Relaxed structures from a DFT study of these cases:
- atomic N on the Sc-terminated ScSi(010) surface; axes c < a < b, 1.7 N atoms/nm²
- subsurface interstitial N under the Sc-terminated ScSi(010) surface; axes c < a < b, 1.7 N atoms/nm²
- inward diffusion of N at the Sc-terminated ScSi(010) surface; axes c < a < b, 1.7 N atoms/nm²
- outward diffusion of N at the Sc-terminated ScSi(010) surface; axes c < a < b, 1.7 N atoms/nm²
- the transition state for diffusion of N into the Sc-terminated ScSi(010) surface; axes c < a < b, 1.7 N atoms/nm²

They can include metastable forms, forms that only their symmetry keeps from distorting, and reference structures, such as a clean host or a free molecule. Many lattices were held, and may come from another functional. Learned potentials proposed many of the starting structures, and made any amorphous part.

A slab (1 N, 24 Sc and 24 Si atoms), relaxed in rev-vdW-DF2 with the first 16 atoms held:
49
Lattice="7.9506 0 0 -3.9753 7.3165 0 0 0 26.1" pbc="T T F"
Sc 1.988 2.744 5.5
Sc 5.963 2.744 5.5
Sc -1.988 6.402 5.5
Sc 1.988 6.402 5.5
Si 0 0.915 6.062
Si 3.975 0.915 6.062
Si 0 4.573 6.062
Si 3.975 4.573 6.062
Si 0 2.744 7.682
Si 3.975 2.744 7.682
Si 0 6.402 7.682
Si 3.975 6.402 7.682
Sc 1.988 0.915 8.244
Sc 5.963 0.915 8.244
Sc -1.988 4.573 8.244
Sc 1.988 4.573 8.244
Sc -0.002 2.743 10.432
Sc 3.973 2.741 10.43
Sc -0.002 6.401 10.43
Sc 3.973 6.395 10.428
Si 1.985 0.914 10.997
Si 5.962 0.914 10.997
Si -1.993 4.568 10.999
Si 1.989 4.568 10.999
Si 1.985 2.742 12.619
Si 5.961 2.742 12.619
Si -1.992 6.399 12.605
Si 1.986 6.399 12.605
Sc -0.003 0.908 13.159
Sc 3.973 0.933 13.161
Sc -0.003 4.572 13.16
Sc 3.973 4.553 13.2
Sc 1.96 2.758 15.41
Sc 5.983 2.758 15.41
Sc -1.988 6.392 15.365
Sc 1.981 6.392 15.365
Si -0.004 0.862 15.87
Si 3.971 0.951 15.88
Si -0.004 4.569 15.856
Si 3.971 4.569 16
Si -0.004 6.49 17.482
Si -0.004 2.671 17.624
Si 3.971 2.752 17.638
Si 3.971 6.397 17.613
Sc 1.983 0.903 18.007
Sc 5.959 0.903 18.007
Sc -1.814 4.553 18.16
Sc 1.805 4.553 18.16
N -0.005 3.962 18.916

A slab (1 N, 24 Sc and 24 Si atoms), relaxed in rev-vdW-DF2 with the first 16 atoms held:
49
Lattice="7.9506 0 0 -3.9753 7.3165 0 0 0 26.1" pbc="T T F"
Sc 1.988 2.744 5.5
Sc 5.963 2.744 5.5
Sc -1.988 6.402 5.5
Sc 1.988 6.402 5.5
Si 0 0.915 6.062
Si 3.975 0.915 6.062
Si 0 4.573 6.062
Si 3.975 4.573 6.062
Si 0 2.744 7.682
Si 3.975 2.744 7.682
Si 0 6.402 7.682
Si 3.975 6.402 7.682
Sc 1.988 0.915 8.244
Sc 5.963 0.915 8.244
Sc -1.988 4.573 8.244
Sc 1.988 4.573 8.244
Sc -0.002 2.742 10.429
Sc 3.974 2.745 10.43
Sc -0.002 6.4 10.43
Sc 3.974 6.403 10.429
Si 1.983 0.914 10.996
Si 5.964 0.914 10.997
Si -1.99 4.572 10.999
Si 1.986 4.572 10.999
Si 1.985 2.745 12.612
Si 5.962 2.746 12.612
Si -1.99 6.399 12.612
Si 1.987 6.4 12.613
Sc 3.974 0.914 13.142
Sc -0.002 0.914 13.182
Sc -0.002 4.56 13.17
Sc 3.973 4.585 13.17
Sc 2.019 2.731 15.396
Sc 5.927 2.731 15.396
Sc -1.956 6.415 15.396
Sc 1.952 6.415 15.396
Si 3.973 0.915 15.832
Si -0.002 0.914 15.949
Si -0.002 4.561 15.899
Si 3.973 4.586 15.899
Si -0.001 2.77 17.562
Si 3.974 6.375 17.563
Si 3.974 2.657 17.737
Si -0.002 6.49 17.737
Sc -1.989 4.573 17.996
Sc 1.986 4.573 17.996
Sc 1.966 0.915 18.108
Sc 5.981 0.915 18.108
N 3.974 0.916 18.663

A slab (1 N, 24 Sc and 24 Si atoms), relaxed in rev-vdW-DF2 with the first 16 atoms held:
49
Lattice="7.9506 0 0 -3.9753 7.3165 0 0 0 26.1" pbc="T T F"
Sc 1.988 2.744 5.5
Sc 5.963 2.744 5.5
Sc -1.988 6.402 5.5
Sc 1.988 6.402 5.5
Si 0 0.915 6.062
Si 3.975 0.915 6.062
Si 0 4.573 6.062
Si 3.975 4.573 6.062
Si 0 2.744 7.682
Si 3.975 2.744 7.682
Si 0 6.402 7.682
Si 3.975 6.402 7.682
Sc 1.988 0.915 8.244
Sc 5.963 0.915 8.244
Sc -1.988 4.573 8.244
Sc 1.988 4.573 8.244
Sc -0.001 2.743 10.429
Sc 3.975 2.743 10.429
Sc -0.002 6.402 10.429
Sc 3.974 6.402 10.429
Si 1.987 0.914 11.001
Si 5.962 0.916 10.995
Si -1.989 4.572 11
Si 1.987 4.57 10.995
Si 1.986 2.743 12.613
Si 5.961 2.744 12.613
Si -1.989 6.401 12.613
Si 1.985 6.401 12.596
Sc -0.001 0.92 13.177
Sc 3.972 0.918 13.183
Sc -0.003 4.568 13.183
Sc 3.974 4.567 13.177
Sc 1.969 6.402 15.326
Sc 1.981 2.741 15.374
Sc 5.956 2.745 15.374
Sc -1.971 6.401 15.37
Si -0.032 0.941 15.923
Si 3.975 0.925 15.931
Si 3.943 4.545 15.922
Si 0.001 4.562 15.931
Si 4.056 6.401 17.414
Si 3.998 2.724 17.619
Si 0.023 2.762 17.619
Si -0.024 6.402 17.563
Sc 2.003 0.944 18.026
Sc -1.972 4.542 18.026
Sc 6.047 0.738 18.139
Sc 2.071 4.748 18.138
N 3.098 6.401 18.899

A slab (1 N, 24 Sc and 24 Si atoms), relaxed in rev-vdW-DF2 with the first 16 atoms held:
49
Lattice="7.9506 0 0 -3.9753 7.3165 0 0 0 26.1" pbc="T T F"
Sc 1.988 2.744 5.5
Sc 5.963 2.744 5.5
Sc -1.988 6.402 5.5
Sc 1.988 6.402 5.5
Si 0 0.915 6.062
Si 3.975 0.915 6.062
Si 0 4.573 6.062
Si 3.975 4.573 6.062
Si 0 2.744 7.682
Si 3.975 2.744 7.682
Si 0 6.402 7.682
Si 3.975 6.402 7.682
Sc 1.988 0.915 8.244
Sc 5.963 0.915 8.244
Sc -1.988 4.573 8.244
Sc 1.988 4.573 8.244
Sc -0.004 2.746 10.435
Sc 3.973 2.747 10.437
Sc -0.002 6.403 10.43
Sc 3.973 6.401 10.429
Si 1.982 0.915 10.99
Si 5.962 0.921 10.996
Si -1.985 4.57 11.001
Si 1.981 4.574 10.996
Si 1.977 2.747 12.601
Si 5.97 2.748 12.622
Si -1.988 6.398 12.599
Si 1.987 6.402 12.597
Sc -0.003 0.906 13.185
Sc 3.973 0.915 13.164
Sc 0.014 4.578 13.236
Sc 3.97 4.584 13.185
Sc -2.033 6.364 15.328
Sc 1.948 2.725 15.352
Sc 5.95 2.702 15.381
Sc 1.971 6.357 15.374
Si 3.889 0.916 15.844
Si 3.953 4.528 15.949
Si -0.025 0.878 15.952
Si 0.008 4.619 16.079
N 0.843 5.894 17.191
Si 4.004 2.656 17.541
Si 0.006 2.612 17.648
Si 4.072 6.331 17.585
Sc 5.786 0.595 17.942
Sc 2.099 0.79 18.035
Sc -1.979 4.463 18.103
Sc 2.03 4.495 18.147
Si 0.018 6.198 18.875

A slab (1 N, 24 Sc and 24 Si atoms), relaxed in rev-vdW-DF2 with the first 16 atoms held:
49
Lattice="7.9506 0 0 -3.9753 7.3165 0 0 0 26.1" pbc="T T F"
Sc 1.988 2.744 5.5
Sc 5.963 2.744 5.5
Sc -1.988 6.402 5.5
Sc 1.988 6.402 5.5
Si 0 0.915 6.062
Si 3.975 0.915 6.062
Si 0 4.573 6.062
Si 3.975 4.573 6.062
Si 0 2.744 7.682
Si 3.975 2.744 7.682
Si 0 6.402 7.682
Si 3.975 6.402 7.682
Sc 1.988 0.915 8.244
Sc 5.963 0.915 8.244
Sc -1.988 4.573 8.244
Sc 1.988 4.573 8.244
Sc -0.001 2.747 10.395
Sc 3.975 2.741 10.445
Sc -0.001 6.422 10.453
Sc 3.974 6.375 10.451
Si 1.967 0.892 10.989
Si 5.982 0.892 10.989
Si -1.977 4.589 10.995
Si 1.975 4.589 10.995
Si 1.896 2.744 12.522
Si 6.054 2.744 12.522
Si -2 6.396 12.644
Si 1.999 6.396 12.644
Sc -0.001 0.911 13.206
Sc 3.974 1.031 13.21
Sc -0.001 4.591 13.214
Sc 3.974 4.396 13.301
N 3.974 2.611 14.788
Sc 1.935 2.789 15.339
Sc 6.013 2.79 15.339
Sc -1.974 6.457 15.416
Sc 1.972 6.457 15.416
Si -0.002 0.934 15.97
Si 3.974 1.074 15.956
Si -0.001 4.659 15.988
Si 3.974 4.635 16.079
Si -0.001 2.793 17.598
Si -0.001 6.435 17.733
Si 3.974 6.494 17.706
Si 3.974 2.821 17.811
Sc 2.022 0.987 18.01
Sc 5.926 0.987 18.01
Sc -1.99 4.624 18.046
Sc 1.988 4.623 18.047

A slab (1 N, 24 Sc and 24 Si atoms), relaxed in rev-vdW-DF2 with the first 16 atoms held:
49
Lattice="7.9506 0 0 -3.9753 7.3165 0 0 0 26.1" pbc="T T F"
Sc 1.988 2.744 5.5
Sc 5.963 2.744 5.5
Sc -1.988 6.402 5.5
Sc 1.988 6.402 5.5
Si 0 0.915 6.062
Si 3.975 0.915 6.062
Si 0 4.573 6.062
Si 3.975 4.573 6.062
Si 0 2.744 7.682
Si 3.975 2.744 7.682
Si 0 6.402 7.682
Si 3.975 6.402 7.682
Sc 1.988 0.915 8.244
Sc 5.963 0.915 8.244
Sc -1.988 4.573 8.244
Sc 1.988 4.573 8.244
Sc 3.973 2.74 10.437
Sc -0.002 2.752 10.423
Sc -0.002 6.402 10.439
Sc 3.973 6.39 10.421
Si 1.992 0.913 10.982
Si 5.955 0.913 10.982
Si -1.995 4.573 11.001
Si 1.991 4.573 11.001
Si 1.991 2.742 12.613
Si 5.956 2.742 12.613
Si -1.995 6.398 12.618
Si 1.991 6.398 12.618
Sc -0.002 0.913 13.098
Sc 3.973 0.914 13.193
Sc 3.973 4.543 13.191
Sc -0.002 4.602 13.153
N -0.003 1.006 15.113
Sc 1.793 2.544 15.408
Sc 6.153 2.544 15.408
Sc -2.19 6.505 15.432
Sc 2.184 6.505 15.432
Si -0.003 4.585 15.849
Si 3.972 4.452 15.933
Si 3.973 0.843 15.96
Si -0.003 0.9 16.845
Si -0.003 6.282 17.537
Si 3.972 2.644 17.606
Si 3.972 6.111 17.847
Sc -1.892 4.382 18
Sc 1.886 4.383 18
Sc 2.153 0.766 18.319
Sc 5.792 0.766 18.319
Si -0.002 2.504 18.569

A slab (1 N, 24 Sc and 24 Si atoms), relaxed in rev-vdW-DF2 with the first 16 atoms held:
49
Lattice="7.9506 0 0 -3.9753 7.3165 0 0 0 26.1" pbc="T T F"
Sc 1.988 2.744 5.5
Sc 5.963 2.744 5.5
Sc -1.988 6.402 5.5
Sc 1.988 6.402 5.5
Si 0 0.915 6.062
Si 3.975 0.915 6.062
Si 0 4.573 6.062
Si 3.975 4.573 6.062
Si 0 2.744 7.682
Si 3.975 2.744 7.682
Si 0 6.402 7.682
Si 3.975 6.402 7.682
Sc 1.988 0.915 8.244
Sc 5.963 0.915 8.244
Sc -1.988 4.573 8.244
Sc 1.988 4.573 8.244
Sc -0.003 2.738 10.438
Sc 3.974 2.738 10.438
Sc -0.028 6.422 10.464
Sc 3.999 6.422 10.464
Si 1.986 0.937 10.931
Si 5.961 0.91 11.005
Si -1.99 4.555 10.98
Si 1.985 4.605 10.977
Si 1.985 2.789 12.523
Si 5.96 2.758 12.605
Si 1.985 6.374 12.618
Si -1.991 6.467 12.646
Sc -0.018 4.57 13.191
Sc 3.987 4.57 13.192
Sc -0.034 0.9 13.257
Sc 4.003 0.9 13.257
N 1.985 0.669 13.877
Sc 1.984 2.476 15.289
Sc 5.959 2.672 15.401
Sc 1.984 6.325 15.405
Sc -1.992 6.422 15.389
Si 0.012 4.482 15.946
Si 3.954 4.482 15.947
Si -0.096 0.831 16.078
Si 4.063 0.831 16.078
Si -0.018 2.67 17.661
Si 3.984 2.67 17.661
Si 0.019 6.3 17.673
Si 3.948 6.3 17.674
Sc 1.983 0.826 18.029
Sc -1.992 4.515 18.009
Sc 1.983 4.452 18.012
Sc 5.959 0.833 18.143

A slab (1 N, 24 Sc and 24 Si atoms), relaxed in rev-vdW-DF2 with the first 16 atoms held:
49
Lattice="7.9506 0 0 -3.9753 7.3165 0 0 0 26.1" pbc="T T F"
Sc 1.988 2.744 5.5
Sc 5.963 2.744 5.5
Sc -1.988 6.402 5.5
Sc 1.988 6.402 5.5
Si 0 0.915 6.062
Si 3.975 0.915 6.062
Si 0 4.573 6.062
Si 3.975 4.573 6.062
Si 0 2.744 7.682
Si 3.975 2.744 7.682
Si 0 6.402 7.682
Si 3.975 6.402 7.682
Sc 1.988 0.915 8.244
Sc 5.963 0.915 8.244
Sc -1.988 4.573 8.244
Sc 1.988 4.573 8.244
Sc 3.974 2.738 10.423
Sc -0.002 2.75 10.437
Sc -0.002 6.404 10.439
Sc 3.974 6.416 10.422
Si 1.98 0.916 11.001
Si 5.967 0.917 11.001
Si -1.983 4.577 10.982
Si 1.979 4.577 10.982
Si 1.98 2.748 12.613
Si 5.966 2.748 12.614
Si -1.995 6.407 12.618
Si 1.991 6.408 12.618
Sc 3.973 4.577 13.101
Sc -0.002 0.947 13.191
Sc 3.973 0.887 13.151
Sc -0.002 4.576 13.194
N 3.971 4.484 15.117
Sc 2.174 2.947 15.405
Sc 5.769 2.947 15.405
Sc -2.193 6.301 15.431
Sc 2.185 6.301 15.43
Si 3.971 0.907 15.846
Si -0.005 1.04 15.934
Si -0.004 4.648 15.96
Si 3.971 4.589 16.85
Si -0.004 6.525 17.53
Si -0.005 2.848 17.606
Si 3.97 6.7 17.846
Sc 2.087 1.112 17.997
Sc 5.854 1.113 17.997
Sc -1.824 4.728 18.323
Sc 1.815 4.728 18.322
Si 3.971 2.994 18.585

A slab (1 N, 24 Sc and 24 Si atoms), relaxed in rev-vdW-DF2 with the first 16 atoms held:
49
Lattice="7.9506 0 0 -3.9753 7.3165 0 0 0 26.1" pbc="T T F"
Sc 1.988 2.744 5.5
Sc 5.963 2.744 5.5
Sc -1.988 6.402 5.5
Sc 1.988 6.402 5.5
Si 0 0.915 6.062
Si 3.975 0.915 6.062
Si 0 4.573 6.062
Si 3.975 4.573 6.062
Si 0 2.744 7.682
Si 3.975 2.744 7.682
Si 0 6.402 7.682
Si 3.975 6.402 7.682
Sc 1.988 0.915 8.244
Sc 5.963 0.915 8.244
Sc -1.988 4.573 8.244
Sc 1.988 4.573 8.244
Sc -0.004 2.743 10.428
Sc 3.975 2.743 10.432
Sc -0.003 6.402 10.432
Sc 3.973 6.401 10.432
Si 1.986 0.915 10.992
Si 5.96 0.92 11.004
Si -1.991 4.566 11.004
Si 1.985 4.572 10.992
Si 1.987 2.743 12.599
Si 5.959 2.743 12.646
Si -1.99 6.401 12.603
Si 1.985 6.402 12.603
Sc 0 0.911 13.165
Sc 3.971 0.912 13.171
Sc 0 4.576 13.164
Sc 3.971 4.575 13.172
Sc 1.941 2.745 15.342
Sc -1.99 6.383 15.363
Sc 1.986 6.424 15.363
Sc 5.986 2.745 15.52
Si 0.044 0.891 15.89
Si 3.964 0.928 15.923
Si 0.044 4.599 15.89
Si 3.964 4.563 15.923
Si 3.762 2.746 17.551
Si -0.052 6.368 17.553
Si 3.924 6.44 17.555
Si 0.162 2.745 17.683
N 6.349 2.745 17.82
Sc 1.972 0.87 18.035
Sc 1.972 4.621 18.035
Sc 5.876 0.833 18.069
Sc -2.074 4.658 18.068

A slab (1 N, 24 Sc and 24 Si atoms), relaxed in rev-vdW-DF2 with the first 16 atoms held:
49
Lattice="7.9506 0 0 -3.9753 7.3165 0 0 0 26.1" pbc="T T F"
Sc 1.988 2.744 5.5
Sc 5.963 2.744 5.5
Sc -1.988 6.402 5.5
Sc 1.988 6.402 5.5
Si 0 0.915 6.062
Si 3.975 0.915 6.062
Si 0 4.573 6.062
Si 3.975 4.573 6.062
Si 0 2.744 7.682
Si 3.975 2.744 7.682
Si 0 6.402 7.682
Si 3.975 6.402 7.682
Sc 1.988 0.915 8.244
Sc 5.963 0.915 8.244
Sc -1.988 4.573 8.244
Sc 1.988 4.573 8.244
Sc -0.002 2.746 10.439
Sc 3.973 2.757 10.42
Sc -0.002 6.39 10.421
Sc 3.974 6.4 10.439
Si 1.974 0.915 10.979
Si 5.973 0.915 10.98
Si -1.989 4.573 11.005
Si 1.986 4.573 11.005
Si 1.982 2.747 12.616
Si 5.964 2.748 12.617
Si -1.993 6.399 12.616
Si 1.989 6.398 12.617
Sc 3.974 0.915 13.063
Sc -0.002 0.915 13.196
Sc -0.002 4.548 13.19
Sc 3.973 4.598 13.19
N 3.977 0.915 15.052
Sc 2.169 2.606 15.429
Sc 5.772 2.601 15.43
Sc -1.806 6.539 15.429
Sc 1.796 6.544 15.43
Si -0.003 4.516 15.927
Si 3.973 4.63 15.926
Si -0.003 0.913 15.973
Si 3.97 0.914 16.765
Si -0.003 2.754 17.608
Si 3.972 6.389 17.609
Si 3.972 2.817 18.047
Sc -1.991 4.572 18.039
Sc 1.985 4.571 18.039
Si -0.003 6.324 18.042
Sc 1.846 0.914 18.279
Sc 6.097 0.913 18.278

A slab (1 N, 24 Sc and 24 Si atoms), relaxed in rev-vdW-DF2 with the first 16 atoms held:
49
Lattice="7.9506 0 0 -3.9753 7.3165 0 0 0 26.1" pbc="T T F"
Sc 1.988 2.744 5.5
Sc 5.963 2.744 5.5
Sc -1.988 6.402 5.5
Sc 1.988 6.402 5.5
Si 0 0.915 6.062
Si 3.975 0.915 6.062
Si 0 4.573 6.062
Si 3.975 4.573 6.062
Si 0 2.744 7.682
Si 3.975 2.744 7.682
Si 0 6.402 7.682
Si 3.975 6.402 7.682
Sc 1.988 0.915 8.244
Sc 5.963 0.915 8.244
Sc -1.988 4.573 8.244
Sc 1.988 4.573 8.244
Sc -0.004 2.742 10.426
Sc 3.974 2.74 10.434
Sc -0.001 6.405 10.434
Sc 3.971 6.404 10.426
Si 1.989 0.915 10.998
Si 5.952 0.914 11.023
Si -1.989 4.559 10.982
Si 1.987 4.586 10.982
Si 1.985 2.748 12.571
Si 5.952 2.742 12.616
Si -1.99 6.397 12.571
Si 1.977 6.403 12.616
Sc -0.016 0.914 13.16
Sc 0.004 4.58 13.18
Sc 3.979 4.565 13.18
Sc 3.924 0.914 13.35
Sc 1.974 2.8 15.285
Sc -2.002 6.345 15.285
Sc 6.124 2.841 15.365
Sc 2.149 6.305 15.365
N 2.768 0.914 15.645
Si -0.056 0.915 15.93
Si 4.454 0.914 16.04
Si 4.069 4.48 15.963
Si 0.093 4.665 15.963
Si 0.144 2.747 17.565
Si 4.119 6.399 17.564
Sc 2.212 0.914 17.718
Si 4.233 2.795 17.768
Si 0.258 6.351 17.768
Sc 6.132 0.914 18.125
Sc 2.158 4.501 18.051
Sc -1.817 4.644 18.051
